First-principles data

| crystal | system | method | remark | result |
|---|---|---|---|---|
| amorphous Al2O3 with 7.2 OH per nm² | reaction O-H* + WOCl4 → O-WOCl3* + HCl, 1.11 nm² cell, gas at 10 Pa | transition-state theory on optB88-vdW//r²SCAN+rVV10 | not checked against measurements; one patch of a glass that a learned potential made; other bonds change too; the slab has a lower form | Arrhenius activation energy for product desorption into the gas phase at 250 °C 0.43 eV; log10(k_des/s⁻¹) of the gaseous product at 250 °C 10.1 |
| amorphous HfO2 with 6.7 OH per 100 Å² of surface | reaction O-H* + SiMe3(NHSiMe3) → O-SiMe3* + SiMe3(NH2) (SiMe3(NHSiMe3) = hexamethyldisilazane), 10 Pa gas pressure, 1.19 nm² cell | transition-state theory on rev-vdW-DF2//r²SCAN+rVV10 | not checked against measurements; one patch of a glass that a learned potential made | Arrhenius activation energy for product desorption into the gas phase at 250 °C 0.66 eV; log10(k_des/s⁻¹) of the gaseous product at 250 °C 12.6 |
| amorphous Si3N4, surface groups: 4.3 NH2/nm² + 4.3 NH/nm² | reaction NH2* + FC6H4NH2 → C6H5FN* + NH3, 10 Pa gas pressure, 1.16 nm² cell | transition-state theory on HSE06-D3(BJ)//r²SCAN+rVV10 | not checked against measurements; its edge-sharing tetrahedra may be unusually reactive; one patch of a glass that a learned potential made; the slab has a lower form; with estimated vibrations | Arrhenius activation energy for product desorption into the gas phase at 250 °C 0.50 eV; log10(k_des/s⁻¹) of the gaseous product at 250 °C 11.4 |
| amorphous SiO2 with 4.1 OH per 100 Å² of surface | reaction O-H* + HfI4 → O-HfI3* + HI at a full inhibitor layer of acetic acid (bound by AcOH + OH* → C2H3O2* + H2O; 3.4 per nm²), 10 Pa gas pressure, 1.45 nm² cell | transition-state theory on r²SCAN+rVV10 | not checked against measurements; one patch of a glass that a learned potential made; the slab has a lower form; with estimated vibrations | Arrhenius activation energy for product desorption into the gas phase at 250 °C 0.37 eV; log10 A (s⁻¹) for desorption of the gaseous product at 250 °C 15.2; log10(k_des/s⁻¹) of the gaseous product at 250 °C 11.6 |